First-principles data

[r2SCAN+rVV10] Pr3SiS2 (Immm), (105) surface: surface energy σ = 0.94 J/m^2
[DFT (r2SCAN)] AgHf4N3 (R-3m) (remark: with spin-orbit coupling): signed distance to the hull of all other phases (positive above) = 71 meV atom⁻¹
[DFT (r2SCAN)] Cu4InP10 (R3m, no. 160): volume = 18.1 Å³ per atom
[DFT-PBEsol] Nb3NiSi3(113) surface (C2/m, no. 12), no spin: surface energy σ = 2.13 J/m^2
[DFT (r2SCAN)] Zn4SeS3(11-20) surface (R3m, no. 160): E_vac − E_VBM = 6.16 eV
[DFT (r2SCAN)] Mn2Fe3Al3 (Cm, no. 8), no spin: enthalpy of formation = 0.26 eV atom⁻¹
[DFT (r2SCAN)] ZrNiAu(110) surface (I4mm, no. 107), no spin: surface energy σ = 1.48 J/m^2
[DFT (r2SCAN)] Ti7Ta8CoC16 (P-1, no. 2): incompressibility = 293 GPa
[a hydrogen-like model (on r2SCAN+rVV10's band mass)] Bi4As2S3 (P-3m1, no. 164), substitutional Cl impurity at the As site (remark: a hydrogen-like estimate): donor ionization energy ΔE_D from the conduction band edge = 0.00 eV, distance of the deepest charge transition level from the closer band edge = 0.00 eV
[DFT (r2SCAN)] Ag2MgSiTe4 (I-4, no. 82): incompressibility = 43 GPa
[r2SCAN+U] Cu20O8(AsO4)7(SeO4) (P1, no. 1): density = 5.27 g/cm^3, signed distance to the hull of all other phases (positive above) = 28 meV atom⁻¹, total density of states (TDOS) at E_F = 0.13 per eV per atom
[DFT (r2SCAN)] Zn2TaN3 (Cmc2_1, no. 36): magnetization M = 0.00 μB per atom
[DFT-PBEsol] L21 CuAuZn2(111) surface: surface energy σ = 1.26 J/m^2
[DFT (r2SCAN)] Ti2Ta4Nb5(01-4) surface (P-1, no. 2): surface energy σ = 2.28 J/m^2
[r2SCAN+rVV10] CdAs4 (P2_1/c, no. 14): volume = 24.1 Å³ per atom
[r2SCAN+rVV10] ThSnSe(111) surface (P4/nmm, no. 129): surface energy σ = 1.06 J/m^2